With B3LYP-D4/C-PCM with no outer waters, we obtain for Zn(C5H5N)(H2O)5²⁺ (aq) (octahedral, singlet, ligand bound by 1 ring N; ligand, in any protonation state: pyridine) a r(Zn–N_ring) of 2.086 Å, a shortest Zn–O(water) distance of 2.148 Å and a largest Zn–O_w bond distance of 2.160 Å.
Calculations on [Zn(C7H6N2)(OH)(H2O)2]⁺(aq) (tetrahedral, singlet, ligand bound by 1 ring N, protonated at ring N; ligand, in any protonation state: benzimidazole) with B3LYP-D4/C-PCM with no outer waters yield a r(Zn–N_ring) of 1.990 Å, a r(Zn-OH) of 1.888 Å, a shortest Zn–O(water) distance of 2.084 Å and a largest Zn–O_w bond distance of 2.089 Å.